{"compound": "AuCu I", "system": "+2% uniaxial strain along [100]", "method": "r2SCAN+SOC", "theoretical band gap [eV]": 0.00}
{"compound": "cristobalite-type boron arsenate", "space_group": "I-4", "system": "+1.2% biaxial strain in the (110) plane", "method": "DFT-r2SCAN", "theoretical band gap [eV]": 5.33}
{"compound": "strontium gallium oxide (Sr2Ga2O5)", "space_group": "C2/m", "system": "on the lattice of Sr2In2O5", "method": "DFT-PBEsol", "theoretical band gap [eV]": 1.23}
{"compound": "Zr3N2O3", "space_group": "Cmcm", "method": "DFT-HSE06", "theoretical band gap [eV]": 4.08}
{"compound": "cobalt aluminum silicide (Co2AlSi2)", "space_group": "P-3m1", "system": "+1.5% biaxial strain in the (10-10) plane", "method": "HSE12s", "theoretical band gap [eV]": 0.00}
{"compound": "Sn2Si3C4Ge", "space_group": "R3m", "system": "at 3 GPa", "method": "HSEsol", "theoretical band gap [eV]": 0.00}
{"compound": "gold copper fluoride (AuCuF6)", "space_group": "R-3", "method": "DFT (LDA)", "remark": "doubtful: the gap is so narrow that the bands may be crossed or inverted", "theoretical band gap [eV]": 0.08}
{"compound": "magnesium mercury oxide (Mg3HgO4)", "space_group": "C2/m", "method": "DFT-HSE06", "theoretical band gap [eV]": 2.34}
{"compound": "Mg2AsP7", "space_group": "P1", "system": "+2% biaxial strain in the (001) plane, other dimensions held", "method": "PBEsol0+SOC", "theoretical band gap [eV]": 1.72}
{"compound": "Mg2Cd3S4Se", "space_group": "Imm2", "method": "HSEsol", "theoretical band gap [eV]": 2.49}
{"compound": "TiFePt2 intermetallic", "space_group": "Fmmm", "method": "DFT (LDA)", "theoretical band gap [eV]": 0.00}
{"compound": "silver aluminium oxide (AgAlO2)", "space_group": "P6_3/mmc", "lab value": "AgAlO2 (orthorhombic β, Pna21): band gap = 2.95 eV", "method": "B3PW91", "theoretical band gap [eV]": 3.23}
{"compound": "potassium silver indium chloride (KAg2InCl6)", "space_group": "R-3", "method": "DFT-r2SCAN", "theoretical band gap [eV]": 2.92}
{"compound": "MgHgSi2As4", "space_group": "I-4", "system": "on the lattice of MgHgSi2P4", "method": "DFT-HSE06", "theoretical band gap [eV]": 1.90}
{"compound": "barium indium telluride (BaIn2Te4)", "space_group": "I422", "method": "DD-PBE0", "theoretical band gap [eV]": 1.68}
{"compound": "CaCuSn intermetallic", "space_group": "P4/nmm", "method": "HISS+SOC", "theoretical band gap [eV]": 0.00}
{"compound": "MoCu2Ag intermetallic", "space_group": "P4/mmm", "system": "on the lattice of MoPt2Ag", "method": "HISS+SOC", "theoretical band gap [eV]": 0.00}
{"compound": "ZrMoN", "space_group": "P4/nmm", "system": "-0.5% uniaxial strain along [110]", "method": "DFT-HSE06", "theoretical band gap [eV]": 0.00}
{"compound": "magnesium boronitride (Mg3BN3)", "space_group": "P4/mmm", "system": "+2% biaxial strain in the (001) plane", "method": "DFT (LDA)", "remark": "doubtful: the gap is so narrow that the bands may be crossed or inverted", "theoretical band gap [eV]": 0.09}
{"compound": "V4FeW3", "space_group": "Im-3m", "system": "+1.8% shear strain between [110] and [001]", "method": "DFT-HSE06", "theoretical band gap [eV]": 0.00}
{"compound": "TaW2 intermetallic", "space_group": "Cmme", "method": "DFT-HSE06", "theoretical band gap [eV]": 0.00}
{"compound": "ZnSbAs", "space_group": "P3m1", "system": "on the lattice of HgSbAs", "method": "rev-vdW-DF2", "theoretical band gap [eV]": 0.00}
{"compound": "chromium aluminum carbide (Cr8Al3C)", "space_group": "P422", "method": "BEEF-vdW", "theoretical band gap [eV]": 0.00}
{"compound": "ZrNbW intermetallic", "space_group": "Imma", "method": "DFT-PBEsol", "theoretical band gap [eV]": 0.00}